DFT (PBEsol) gives a neutral Ti vacancy in TiTaCN (R3m) (28-atom cell, from the pure elements) a formation energy of 4.31 eV. DFT (PBEsol) predicts that the neutral Ge vacancy in ordered Ge0.25Si0.75 (Pmn21, #31) (Si-rich chemical potentials, 32 atoms per supercell, biaxial ε_∥ = +1.5% in (001)) has a formation energy of 3.81 eV. DFT (PBE) gives a neutral In vacancy in In4SbP3 (P-43m) (32-atom cell, from the pure elements) (remark: doubtful: it includes the strain energy of another functional's geometry) a formation energy of 1.85 eV. SCAN gives neutral Al on the Ru site in NbRu2Al (Fm-3m, #225) (32-atom cell, chemical potentials of the pure elements) (remark: doubtful: it includes the strain energy of another functional's geometry) a formation energy of 1.72 eV. DFT (r2SCAN) gives the neutral Ir vacancy in IrPt (R-3m, #166) (supercell of 32 atoms, under iridium-rich conditions) (remark: doubtful) a formation energy of 1.17 eV. DFT (PBE) predicts that neutral Ti on the Ca site in SrCaTi2O6 (I-42m, #121) (40-atom cell, chemical potentials of the pure elements) (remark: doubtful: it includes the strain energy of another functional's geometry) has a formation energy of 2.90 eV. optB88-vdW gives neutral Al on the In site in InGaAl2O6 (R3, #146) (40-atom cell, chemical potentials of the pure elements) (remark: doubtful: it includes the strain energy of another functional's geometry) a formation energy of -4.08 eV. MACE-MPA-0 (machine-learned potential) gives the neutral Al vacancy (site 1 of 3) in WAl5 (P6322, #182) (supercell of 48 atoms, under tungsten-rich conditions) a formation energy of 1.34 eV.